Calculated properties

According to r²SCAN-D4//ωB97X-D3(BJ), gaseous VO(OH) (name: hydroxooxovanadium) (remark: not checked against measurements) has a first vertical ionization energy of 8.38 eV, an EA_vert of 1.30 eV, an AEA of 1.50 eV and a VDE of the anion of 1.46 eV. According to rev-vdW-DF2//r²SCAN+rVV10, tetrakis(ethylmethylamido)hafnium adsorbed on a full inhibitor layer of acetylacetone (enol) (bound by Hacac + OH* → C5H7O2* + H2O; 3.3 per nm²) on amorphous HfO2 with 6.7×10¹⁴ OH/cm² (1.19 nm² supercell) (remark: not checked against measurements; crowded by its periodic images; one patch of a glass that a learned potential made) has a molecular adsorption energy (negative if bound) of -0.69 eV. At the r²SCAN on HSE06 geometries level, a P-on-N substitution in aluminum nitride (charge +3, spin 1/2, about C1 symmetry, nucleus: P with 1 N at 1.78 Å and 4 Al at 2.22 to 2.51 Å, part of the defect and with the most spin) (remark: a lower, rearranged state exists) shows a Voronoi spin population of the atom of 0.503 electrons. According to B2GP-PLYP-D3(BJ)//ωB97X-D3(BJ), the electron-induced loss of a singly charged chlorine cation from gas-phase TiCl3Br leaving neutral TiCl2Br and 2 free electrons (remark: not checked against measurements) has a thermochemical reaction threshold ΔE(0 K) of 16.94 eV.